First-principles data

At the GW (G₀W₀@r2SCAN) level, PdSiSe$_{3}$ [#12] (+2% uniaxial strain along [100]) shows a calculated E$_{g}$ of 2.06 eV.
At the SOGGA level, Zr4S2Se5Te [P3m1] (-0.5% biaxial strain in the (0001) plane) shows a calculated E$_{g}$ of 0.00 eV.
According to HISS, ordered TaPdAl$_{0.5}$In$_{0.5}$ [#115] has a calculated E$_{g}$ of 0.73 eV.
According to LDA, Bi$_{4}$CrTe$_{7}$ [#12] (+1.6% biaxial strain in the (010) plane) has a calculated E$_{g}$ of 0.00 eV.
According to PBEsol, Mo$_{2}$Ge$_{3}$ [#12] (on the lattice of Ta2Ge3) has a calculated E$_{g}$ of 0.00 eV.
At the HSE06 level, Ni$_{3}$Fe [#139] (on the lattice of FePd3) shows a calculated E$_{g}$ of 0.00 eV.
According to HSE06, AuW$_{3}$ [#223] (-1.6% uniaxial strain along [111]) has a calculated E$_{g}$ of 0.00 eV.
According to HSE06+D3(BJ), C$_{2}$N$_{2}$S$_{2}$Se [#62] (at 1 GPa) has a calculated E$_{g}$ of 3.18 eV.
According to HSE06, Ga$_{7}$P$_{5}$As$_{2}$ [#119] has a calculated E$_{g}$ of 2.12 eV.
According to HSE06, InNiSr [#62] has a calculated E$_{g}$ of 0.00 eV.
At the mBJ level, Sr$_{2}$AsI [#166] shows a calculated E$_{g}$ of 2.18 eV.
According to HSE06, SnCd3STe3 [P3m1] has a calculated E$_{g}$ of 0.46 eV.
At the HSE06 level, NiMo8 [I4/mmm] shows a calculated E$_{g}$ of 0.00 eV.
At the HSE06+D3(BJ) level, In$_{2}$S$_{3}$ [#166] shows a calculated E$_{g}$ of 1.47 eV. In experiments on In2S3 (I41/amd), the band gap is 1.96 eV.
At the HSE06 level, Cr$_{10}$WRe [#2] shows a calculated E$_{g}$ of 0.00 eV.
According to B1WC, Be$_{4}$HgSeTe$_{4}$ [#8] (at 4.5 GPa) has a calculated E$_{g}$ of 1.61 eV.
According to HSEsol, TiSn2 [Fddd] has a calculated E$_{g}$ of 0.00 eV.
At the TPSS level, IrHfLiSi [#216] shows a calculated E$_{g}$ of 1.73 eV.
According to PBEsol, Zn$_{2}$CuP$_{2}$O$_{8}$ [#2] (-3.6% biaxial strain in the (100) plane) has a calculated E$_{g}$ of 0.68 eV.
At the sX-LDA level, In3GaAl6As6Sb4 [C2] (+2% uniaxial strain along [100]) shows a calculated E$_{g}$ of 0.93 eV.
At the HSE12 level, TlY$_{2}$CsTe$_{4}$ [#187] (+1.2% biaxial strain in the (0001) plane) shows a calculated E$_{g}$ of 1.94 eV.
At the GW (G₀W₀@HSE06) level, NiGe$_{2}$F$_{6}$ [#12] shows a calculated E$_{g}$ of 7.07 eV.
According to WC, TaTiZr$_{4}$N$_{6}$ [#38] (+2% biaxial strain in the (100) plane) has a calculated E$_{g}$ of 0.00 eV.
According to HSE06, Ru$_{9}$CrV$_{2}$ [#123] has a calculated E$_{g}$ of 0.00 eV.